When strontium lanthanum fluoride (Sr2LaF8) [Immm] is calculated with HSE06, the calculated minimum direct band gap is 2.53 eV.